First-principles data

compound	space group	case	method	remark	result
wurtzite ZnO	P63mc	vacancy on O's site, charge +2, no free-carrier scattering, 1e20 defects/cm³, averaged over directions	HSE06 (partly with r2SCAN force constants) + T-matrix and Boltzmann transport	the same calculation in r2SCAN missed its lab check on dopants that give free carriers; the defect's scattering is probably a little low; a lower structure may have been missed; this charge state may not be the stable one	κ$_{lat}$(200 K) 44.9 W m-1 K-1; κ$_{lat}$(400 K) 23.9 W m-1 K-1; κ$_{lat}$(600 K) 16.1 W m-1 K-1
HfZrO4	Pc	F on O's site next to a vacancy of O, polar orthorhombic phase, Hf and Zr in alternate (001) planes, charge 0, spin 1/2, on the O site with 2 Hf and 1 Zr at a mean 2.11 Å and the O site with 2 Hf and 2 Zr at a mean 2.19 Å, about C1 symmetry, nucleus: Zr with 7 O at 2.03 to 2.30 Å, 3.56 Å from the atom with the most spin	r2SCAN on HSE06 geometries	-	net unpaired spin inside the atomic Voronoi polyhedron 0.006 electrons
amorphous phase of InGaZnO$_4$ (270 K/ps quench)	-	Ga atom (bonded to 4 O; 3.53 Å from the defect) at an O vacancy (charge +2; the missing O was bonded to 2 In, 1 Ga and 1 Zn; nearest metals In at 2.3 Å, Zn at 2.5 Å, In at 3.0 Å, Ga at 3.3 Å and Ga at 3.4 Å)	r2SCAN	such values missed their lab check; a learned potential made the glass; includes a lasting rearrangement of the glass	NQCC C_Q for Ga-71 13.8 MHz; EFG asymmetry parameter η 0.81
amorphous Al$_2$O$_3$ sandwiched between TiN(001) electrodes with 5.2 additional O atoms/nm²	-	O atom (bonded to 4 Al at 1.82 to 2.14 Å; 4.6 Å from the defect's centre; 4.0 Å into the amorphous Al2O3 from the electrode's outer plane) at an O vacancy (1.9 Å into the amorphous Al2O3 from the electrode's outer plane) in a stack	PBEsol ΔSCF on r2SCAN geometries	atoms' shifts narrowly missed their lab check; one small model of the interface; the stack has a lower, rebuilt form; the oxide's binding energies are probably too high	O 1s binding energy relative to the Fermi level, calibrated to one measured line 531.64 eV
•Si≡SiO2 dangling-bond center close to the interface between SiO$_2$ and (110)-oriented Si$_{0.75}$Ge$_{0.25}$ biaxially strained to Si	-	1.4 Å into the amorphous SiO2 from interface 1, total charge 0, reaction: Si• + HF → Si-F + H	HISS + transition-state theory with a kT/h prefactor	one path at one site in one model; not checked against measurements	base-10 logarithm of the zero-point-corrected forward rate in s⁻¹ at 125 °C 2.2; base-10 logarithm of the zero-point-corrected forward rate in s⁻¹ at 400 °C 6.8; log10 k$_r$ (s⁻¹, ZPE-corrected, T = 125 °C) -13.7; log10 k$_r$ (s⁻¹, ZPE-corrected, T = 400 °C) -2.6
thermal ALD of TiSi2 on Si-terminated C54-TiSi2(111) from Ti(N(CH3)2)2Cl2, then SiHCl3, then H2	-	doses: 10 Pa for 2 s then 100 Pa for 10 s then 100 Pa for 10 s, with 5 s purges	a mean-field microkinetic model on r2SCAN+rVV10//rev-vdW-DF2 (worse than guessing on published processes)	this model missed its lab check; growth from the precursor alone may be false; the model has no sink for the precursor's carbon, so any that stays limits growth; saturation is unsure, as dense layers rebuild the surface; etching, with solid SiC favoured; that may be false, as this functional puts deposition too far uphill; the amount may depend on the film's assumed reach; the precursor alone deposits more if its residues can form a compound	net growth per cycle (GPC) of Si at 400 °C -10 atoms/nm²; net growth per cycle (GPC) of Ti at 400 °C -5.0 atoms/nm²
the reaction NH2N* → NH2* + N* on Mo(321)	-	-	optB88-vdW//rev-vdW-DF2	the same calculation in rev-vdW-DF2 missed its lab check	energy barrier for the surface reaction from the adsorbed initial state 0.46 eV
ZrCuSiAs	P4/nmm	r2SCAN structure	r2SCAN + SOC + Boltzmann transport with a constant mean free path	not checked against measurements	transverse Lorentz-force magnetoresistance Δρ/ρ (mean over three axes, B × MFP = 100 T nm) 2.9 %; transverse Lorentz-force magnetoresistance Δρ/ρ (mean over three axes, B × MFP = 1000 T nm) 99 %; three-axis-averaged longitudinal orbital magnetoresistance at Bλ = 100 T·nm 1.4 %; three-axis-averaged longitudinal orbital magnetoresistance at Bλ = 1000 T·nm 46 %
Ge in place of one Co atom 4.0 Å below the ferromagnetic Co(0001) surface	-	-	BEEF-vdW on rescaled rev-vdW-DF2 geometries	the same calculation in rev-vdW-DF2 missed its lab check on pure metals	ΔE for host + Ge(s) → host with Ge replacing one Co + Co(s, ferromagnetic) -0.15 eV
zinc-blende-type AlN alloyed with Y at a cation fraction of 50%	-	cell and ions relaxed to zero stress, single Al$_{24}$Y$_{24}$N$_{48}$ SQS cell	LDA	not checked against measurements	relative energy with respect to the wurtzite phase 159.4 meV per formula unit
the aqueous oxidation of the Ge-H bond of GeH(GeH3)2-H (a cluster model of germanium) by H2O2 with HF	-	3 further explicit waters, etchant at 1 mol/L, its parts already together, one-step oxidation	ωB97M-V/SMD//B3LYP-D4	this method missed its lab check; B3LYP-D4 and ωB97M-V disagree, so the saddle may be misplaced; probably too high, as this functional overestimates saddles with a long O-O bond; ωB97M-V's barriers for Ge and SiGe are far above those from measured etch rates	largest free energy barrier at 25 °C measured from the reactants or any preceding minimum 145.9 kJ mol⁻¹; log10 of the per-bond transition state theory rate in s⁻¹ at 25 °C with 1 M preformed etchant complex -12.8
amorphous-phase Ga$_2$O$_3$	-	mean spectrum of 8 random O atoms, undefected host, quenched structure no. 4, broadening width 1 eV, energies corrected to reproduce the experimental peak in ZnO	r2SCAN with half a core hole	such values missed their lab check; a learned potential made the glass	oxygen K-edge photoabsorption onset (defined by σ reaching 0.25 Mb) 532.83 eV; absorption-weighted mean photon energy ⟨E⟩ at the O K edge from 528 to 548 eV 539.39 eV; location of the 1st of 2 maxima in the O K-edge absorption cross-section 534.8 eV; photon energy of O K-edge absorption peak 2 of 2 541.0 eV
Cu	#225	cleavage through a sheet of S on Cu sites in the (111) plane, S areal density 4.52 nm⁻², i.e. 1 per 4 in-plane primitive cells, uncharged cell, interlayer spacing 2.06 Å at the cut	r2SCAN	-	rigid separation energy in the large-separation limit 2.147 J/m²
gaseous RuHCl2⁺	-	triplet, cation of: dichlorohydridoruthenium	ωB97X-D3(BJ)	-	Hirshfeld charge on Ru 0.76 e; Hirshfeld charge on H 0.04 e; q$_{Hirshfeld}$ per Cl atom 0.10 e; Hirshfeld spin population ρ$_{spin}$(Ru) 1.50; Hirshfeld spin population ρ$_{spin}$(H) -0.02; Hirshfeld spin population per Cl atom 0.26
LiTaO3	R3c	LiNbO3-type structure, in biaxial tension in (10-10), equal strains in the plane, free along its normal	r2SCAN	-	strain along the plane normal under 0.8% biaxial strain -0.4 %; strain along the plane normal under 2% biaxial strain -1.0 %; strain along the plane normal under 4% biaxial strain -1.8 %
amorphous SiO$_2$ with 4.1 OH/nm²	-	tricarbonyl(cycloheptatriene)molybdenum adsorbed on a full inhibitor layer of (dimethylamino)trimethylsilane (bound by SiMe3(NMe2) + H* → SiC3H9* + C2H7N; 2.8 per nm²), less one molecule per cell,, slab cell with a surface area of 1.45 nm²	transition-state theory on optB88-vdW//r2SCAN+rVV10	not checked against measurements; one patch of a glass that a learned potential made; the slab has a lower form; with estimated vibrations	activation energy for molecular desorption from the Arrhenius equation at 250 °C 0.89 eV; log10(k$_{des}$/s⁻¹) for molecular desorption at 150 °C 7.4; log10(k$_{des}$/s⁻¹) for molecular desorption at 250 °C 9.4; log10(k$_{des}$/s⁻¹) for molecular desorption at 350 °C 10.8
CaTl$_3$	#221	after r2SCAN structural relaxation	LAK + Boltzmann transport with a constant mean free path	the same calculation in r2SCAN missed its lab check	apparent carrier concentration from the magnitude of the mean Hall coefficient at 295 K 4.79 ×10²² cm⁻³; μ$_{Hall}$/ℓ (T = 295 K, MFP ℓ in nm) 1.30 cm²/Vs
NTa	#187	F$_{\mathrm{i}}$ defect, lowest-energy site, F coordinated by 3 Ta and 6 N, F from HF with H$_2$ as by-product	PBEsol on rescaled r2SCAN geometries	not checked against measurements	solution energy E$_{sol}$ excluding zero-point energy 4.07 eV; solution energy including r2SCAN zero-point energy 4.07 eV
LiIr	P-6m2	r2SCAN structure	LAK + Boltzmann transport with a constant relaxation time	the same calculation in r2SCAN missed its lab check on Hall coefficients for a constant mean free path; so anisotropic that a polycrystal's value can lie far from the mean; numerically unsure, as it hardly conducts in one direction	ordinary R$_H$ (B ∥ a, B → 0, 295 K) 4.74 ×10⁻¹⁰ m³/C; ordinary weak-field Hall coefficient at 295 K with the field along the c axis (negative for electron-like carriers) 1.68 ×10⁻¹⁰ m³/C; ordinary R$_H$ at 295 K (low-field limit, directional average, negative if electron-like) 3.72 ×10⁻¹⁰ m³/C
In-Ga-Zn oxide (amorphous, 5:1:3 metal atomic ratio)	-	O atom (bonded to 2 In and 2 Zn; 2.44 Å from the defect) at interstitial H (charge -1; as H on metal; nearest metals Zn at 1.7 Å, In at 1.7 Å, Zn at 2.5 Å, In at 3.1 Å and In at 3.3 Å)	r2SCAN	such values missed their lab check; a learned potential made the glass; usually not the lowest form at this charge	nuclear quadrupole coupling constant C_Q of ¹⁷O 2.50 MHz; EFG asymmetry parameter η 0.39
Si–N bond cleavage in the silicon nitride cluster model SiF$_3$-NHSiH$_3$ by two HF molecules in aqueous solution	-	3 extra explicit H2O, [preassociated etchant] = 1 M, associative mechanism	PBE0-D3(BJ)/SMD//B3LYP-D4	this method missed its lab check	G$_{rel}$ of the reactant complex (RC) at 25 °C, with the infinitely separated reactants set to zero 25.0 kJ mol⁻¹; relative Gibbs energy of TS1 (Si-F bond forming and H transfer, 25 °C, separated reactants taken as zero) 32.3 kJ mol⁻¹; ΔG(INT1, adduct) at 25 °C relative to separated reactants 8.6 kJ mol⁻¹; G$_{rel}$ of intermediate 2 (adduct, 25 °C, reference: reactants at infinite separation) -15.2 kJ mol⁻¹; ΔG(TS3) vs. separated reactants (Si–F formation, H transfer, 25 °C) -0.6 kJ mol⁻¹; Gibbs free energy of the third intermediate (adduct) relative to the separated reactants at 25 °C -54.8 kJ mol⁻¹
an isolated pair of neutral Ca and Xe atoms	-	lowest electronic state found, spin-unrestricted	scalar-relativistic LDA	unlike r2SCAN's	excess of α over β electrons at an interatomic distance of 1.2 Å 2; excess of α over β electrons at an interatomic distance of 1.3 Å 2
AlRu	#221	dissolved Cu, chemical-potential range limited by precipitation of the pure elements or by vacancies forming spontaneously, without other compounds as competing phases	optB86b-vdW on r2SCAN geometries	the same calculation in r2SCAN missed its lab check; this route is in doubt	activation energy for Ru-vacancy-mediated diffusion at equilibrium under Ru-rich conditions, referenced to the most stable site 3.82 eV; Ru-rich equilibrium activation enthalpy of diffusion via V_Al, with its most stable site as the zero of energy 6.08 eV; Al-rich equilibrium activation enthalpy of diffusion via V_Ru, with its most stable site as the zero of energy 2.56 eV; activation energy for Al-vacancy-mediated diffusion at equilibrium under Al-rich conditions, referenced to the most stable site 9.85 eV
ring-opening step cyclo[BBB]* → BBB* on the Rh(111) surface	-	-	rev-vdW-DF2	not checked against measurements	reaction energy with each species adsorbed separately -0.93 eV
gaseous ReO2(NMe2)⁻	-	anion of: (dimethylamido)dioxorhenium	ωB97M-V//ωB97X-D3(BJ)	-	ground-state spin multiplicity (2S + 1) 2
beta-N$_4$Si$_3$	#176	Pt$_{\mathrm{i}}$ defect, N↑ − N↓ equivalent to 0 μB at q = 0 and 1 μB at q = -1	HSE06	one charge is never the lowest (negative U); such barriers missed their lab check, and real ones can be far lower	classical e⁻ capture barrier (CCD curve crossing, q$_{initial}$ = 0) 0.05 eV; Marcus-theory energy barrier to electron capture, initial charge 0 0.05 eV; hole capture barrier from Marcus theory (initial charge state -1) 2.31 eV
BiO$_4$Re	#63	r²SCAN meta-GGA geometry, axes labelled b, c, a from longest to shortest	r2SCAN + SOC + Boltzmann transport with a constant mean free path	the same calculation in r2SCAN missed its lab check; the mean Hall coefficient's sign depends on the scattering that is assumed; so anisotropic that a polycrystal's value can lie far from the mean; numerically unsure, as it hardly conducts in one direction	ordinary R$_H$ (B ∥ a, B → 0, 295 K) 14.9 ×10⁻¹⁰ m³/C; 295 K ordinary Hall coeff. (low field, B along b, − for electrons, + for holes) 0.061 ×10⁻¹⁰ m³/C; ordinary weak-field Hall coefficient at 295 K with the field along the c axis (negative for electron-like carriers) -3.60 ×10⁻¹⁰ m³/C; ordinary R$_H$ at 295 K (low-field limit, directional average, negative if electron-like) 3.78 ×10⁻¹⁰ m³/C
clean Ru(0001)	-	reaction Hf(OiPr)4 → C12H27HfO4* + H* (by C-H scission; Hf(OiPr)4 = tetraisopropoxohafnium), slab cell with a surface area of 1.57 nm²	RPBE//r2SCAN+rVV10	r2SCAN+rVV10 missed its lab check on barriers	barrier height measured from the adsorbed state 0.54 eV; ΔE‡ relative to the separated reactants 1.51 eV
Si(100)-(2×1), with one H on each dimer atom	-	band of the Si-H stretch of SiH bonded to three Si (2 modes per cell) at the reacting site before the step Si-H* + SiMe3Cl → Si-SiMe3* + HCl, 1.2 nm² cell	PBEsol	-	intensity-weighted mean harmonic frequency 2095 1/cm
a shorted capacitor of polar (Pca21) Hf0.5Zr0.5O2 (001) between W(110) electrodes	-	8 cation planes thick, ordered alloy, bcc W strained to fit the film, abrupt single-domain model, polarization counted from cubic fluorite, with 1/2 H added for each outermost cation at its top interface, polarized toward the top interface	PBEsol with a finer k-mesh on r2SCAN+rVV10 geometries	the same calculation in HSE06 missed its lab check	electron barrier height for polarization directed away from the interface 1.38 eV; electron barrier height for polarization directed toward the interface 1.50 eV; E$_F$ − E$_V$ at the interface that the polarisation points away from 2.67 eV; φ$_{Bp}$ at the interface where P points from the film into the electrode 2.55 eV
amorphous HfO$_2$ with 6.7 OH/nm²	-	reaction O-[C4H12NSi]* + Ru(EtCp)2 → O-Ru(EtCp)* + [C4H12NSi]EtCp (Ru(EtCp)2 = bis(ethylcyclopentadienyl)ruthenium) at a full inhibitor layer of bis(dimethylamino)dimethylsilane (bound by SiMe2(NMe2)2 + H* → SiC4H12N* + C2H7N; 1.7 per nm²), less one molecule per cell,, slab cell with a surface area of 1.19 nm²	r2SCAN+rVV10	not checked against measurements; a higher saddle may lie on the way; an unconfirmed saddle; one patch of a glass that a learned potential made; other bonds change too	barrier height measured from the adsorbed state 3.86 eV
WRh3	P63/mmc	r2SCAN structure	HSE06 + Boltzmann transport with a constant mean free path	the same calculation in r2SCAN missed its lab check	ordinary R$_H$ (B ∥ a, B → 0, 295 K) 0.968 ×10⁻¹⁰ m³/C; ordinary weak-field Hall coefficient at 295 K with the field along the c axis (negative for electron-like carriers) 3.42 ×10⁻¹⁰ m³/C; ordinary R$_H$ at 295 K (low-field limit, directional average, negative if electron-like) 1.79 ×10⁻¹⁰ m³/C